Calculated properties

According to DFT-HSE06, a Na interstitial defect (Naᵢ) in ordered Hf₀.₅Zr₀.₅O₂ (space group P-1) (chemically ordered alloy) (remark: this charge state isn't settled) has a distance from the Na atom to its nearest neighbour, O (charge -1) of 2.07 Å.